Computed values

the gas-phase reaction BMe2(OtBu) → BMe2 + OtBu was studied in CCSD(T)//PBE0-D3(BJ) (remark: not checked against measurements), where its bond dissociation enthalpy at 298 K equals 568.4 kJ/mol.
the gas-phase reaction BH2(OMe) → BH(OMe) + H was studied in PBE0-D3(BJ) (remark: not checked against measurements), where its bond dissociation enthalpy at 298 K equals 418.0 kJ/mol and its reaction entropy at 298 K and 1 bar equals 119 J/(mol K).
Within ωB97M-V//PBE0-D3(BJ), the gas-phase reaction MoCl5(OtBu) → MoCl5 + OtBu (remark: not checked against measurements; unsure, as CCSD(T) disagrees) is found to have a bond dissociation enthalpy at 298 K of 172.6 kJ/mol, a Gibbs energy of reaction at 298 K and 1 bar of 117 kJ/mol, a Gibbs energy of reaction at 500 K and 1 bar of 78 kJ/mol and a Gibbs energy of reaction at 700 K and 1 bar of 38 kJ/mol.
Within r2SCAN-D4//PBE0-D3(BJ), the gas-phase reaction CdCl2 → CdCl + Cl is found to have a bond dissociation enthalpy at 298 K of 377.4 kJ/mol.